With TASK on r2SCAN+rVV10 geometries, we obtain for 2H-WS2:Mo (P63/mmc, [Mo] = 7.7×10²⁰ cm⁻³, 4.17% of W sites) (non-SOC calculation, bulk layered phase, ordered array of charge-neutral dopants, undoped lattice constants from r2SCAN+rVV10) (remark: not checked against measurements) an energy of the conduction valley at 0.25 of the way from K to H relative to the band edge (undoped host) of 0.022 eV and a change on doping in the energy of the conduction valley at 0.25 of the way from K to H relative to the band edge of -0.011 eV.

With r2SCAN on r2SCAN+rVV10 geometries, we obtain for 2H-WSe2 (P63/mmc) with Sb on 1% of the Se sites (3.2×10²⁰ cm⁻³) (bulk layered crystal, periodic array of neutral dopants, at the undoped r2SCAN+rVV10 lattice, no spin-orbit coupling) (remark: not checked against measurements) an energy of the conduction valley at 0.25 of the way from K to H relative to the band edge (undoped host) of 0.255 eV, a change on doping in the energy of the conduction valley at 0.25 of the way from K to H relative to the band edge of 0.005 eV, a depth of the valence valley at K below the valence band edge (undoped host) of 0.225 eV and a change on doping in the depth of the valence valley at K below the valence band edge of -0.053 eV.